DFT results

crystal	method	remark	result
Fm-3m Au(100) on Fm-3m LiI(100), fit 2	r2SCAN+rVV10	-	shortest interatomic distance across the interface 2.94 angstrom; interfacial dipole shift 1.18 eV
LaScO3 (001) covered by Au (001)	r2SCAN+rVV10	-	interface spacing 2.23 angstrom
I-42d CuAlSe2(110) on Fm-3m CaF2(110)	r2SCAN+rVV10	-	W_sep 0.901 J m⁻²; shortest interatomic distance across the interface 1.75 angstrom; interfacial dipole shift 2.37 eV
AcOCl (001) (P4/nmm) on top of InP (100) (F-43m)	r2SCAN+rVV10 with HSE06 band edges	-	valence-band offset (AcOCl minus InP) -2.67 eV; conduction-band offset (AcOCl minus InP) 1.64 eV
interface of Ga0.875In0.125As with In0.3125Al0.4375Ga0.25As0.75P0.25, pseudomorphic on GaAs(001)	HSE06+SOC	-	conduction-band offset (In0.3125Al0.4375Ga0.25As0.75P0.25 minus Ga0.875In0.125As) 0.402 eV; valence-band offset (Ga0.875In0.125As minus In0.3125Al0.4375Ga0.25As0.75P0.25) 0.316 eV; computed band gap E_g of Ga0.875In0.125As 1.09 eV; computed band gap E_g of In0.3125Al0.4375Ga0.25As0.75P0.25 1.81 eV
NiGe (001) (Pnma)/NaInS2 (10-14) (R-3m) contact	r2SCAN+rVV10 with HSE06 band edges	this method failed a lab check: a barrier's change between two metals on one substrate	n-type SBH 0.500 eV; p-type SBH 2.30 eV
CdTi on a ZrO2 substrate	DFT (r2SCAN)	a learned potential made the glass; this method failed a lab check: effective work function on HfO₂	effective work function (EWF) 3.73 eV
CoSi (100) (P2_13)/Sr3Ti2O7 (001) (I4/mmm) interface	r2SCAN+rVV10	this method failed a lab check: work of separation	W_sep 1.06 J m⁻²
Fm-3m BaO(100) on P4/nmm BaZrN2(001)	r2SCAN+rVV10 with HSE06 band edges	-	valence-band offset (BaO minus BaZrN2) -1.05 eV; conduction-band offset (BaO minus BaZrN2) 0.197 eV
YB2 (11-20) (P6/mmm)/InGaSb2 (100) (P-4m2) [zincblende (110)] contact	r2SCAN+rVV10 with HSE06 band edges	this method failed a lab check: a barrier's change between two metals on one substrate	n-type SBH -0.252 eV; p-type SBH 0.364 eV
MgAl2S4 on antimonene	r2SCAN+rVV10 with HSE06 band edges	-	conduction-band offset (MgAl2S4 minus antimonene) 0.429 eV
R3m InSe(0001) on Fmmm Cs2P3(111)	r2SCAN+rVV10	-	W_sep 0.269 J m⁻²; shortest interatomic distance across the interface 3.61 angstrom; interfacial dipole shift 1.75 eV
CuGaO2 (01-12) (R-3m) on top of CdS (110) (F-43m), fit 2	r2SCAN+rVV10 with HSE06 band edges	-	valence-band offset (CuGaO2 minus CdS) 0.926 eV; conduction-band offset (CuGaO2 minus CdS) 1.26 eV
GaS (0001) (P6_3/mmc) on top of NaInSe2 (01-12) (R-3m)	r2SCAN+rVV10 with HSE06 band edges	-	valence-band offset (GaS minus NaInSe2) 0.484 eV; conduction-band offset (GaS minus NaInSe2) 0.980 eV
NbB2 (10-11) (P6/mmm)/PdSe2 (001) (Pbca) interface	r2SCAN+rVV10	this method failed a lab check: work of separation	W_sep 1.07 J m⁻²
CuScO2 (10-10) (P6_3/mmc)/AlInN2 (010) (Pmc2_1) [wurtzite (10-10)] interface	r2SCAN+rVV10	-	W_sep 0.986 J m⁻²; shortest interatomic distance across the interface 2.07 angstrom; interfacial dipole shift 0.159 eV